According to DFT-PBEsol, Ga5PAs4 (space group Imm2, No. 44) has a volume of 22.1 Å³/atom. At the rVV10 level, C6N6O3 (space group P21, No. 4) shows a volume of 12.7 Å³/atom.